{"compound": "wurtzite aluminum nitride", "space_group": "#186", "system": "substitutional Be on the Al site paired with substitutional C on the N site (Be_Al–C_N), defect charge 0, point group C3v", "method": "PBEsol at r²SCAN's lattice", "average distance between the defect Be atom and 3 neighboring N atoms [Å]": 1.715, "average distance between the defect C atom and 3 neighboring Al atoms [Å]": 1.930}